Calculated properties

Calculations on monoclinic Cr2LiO4 (P2_1/c) with HSE06 yield a band gap by HSE06 of 0.00 eV. Calculations on tetragonal Eu4CaBr4F6 (I4/mmm) with HSE06 yield a band gap by HSE06 of 3.23 eV. Calculations on NiF3 (C2/c) with HSE06 yield a band gap by HSE06 of 1.78 eV. Calculations on Sr4MnO6 (I4/mmm) with HSE06 yield a band gap by HSE06 of 2.48 eV. Calculations on rhombohedral PbO3H3 (R3) with HSE06 yield a band gap by HSE06 of 3.37 eV. With HSE06, we obtain for Fe2TiO6 (P312) a band gap by HSE06 of 2.10 eV. Calculations on orthorhombic Ag2XeF6 (Cmce) with HSE06 yield a band gap by HSE06 of 2.67 eV. Calculations on Cd2Cr3RhTe8 (C2/c) with HSE06 yield a band gap by HSE06 of 0.38 eV.